* LiBaB3S6 (space group Cc, #9): PBE+D3 (remark: doubtful) harmonic average of the effective mass of holes over crystal directions 2.334 m_e
* cadmium(II) selenide, thin (110)-oriented layer, slab thickness of about 9 Å: GGA-PBE electron affinity 4.4 eV
* Ge2SeTe (space group P21/m), sheet, 1 layer: HSE06@PBE theoretical bandgap energy 0.9 eV
* Si7C (space group P-43m, #215): revPBE atomic volume 18 Å³ per atom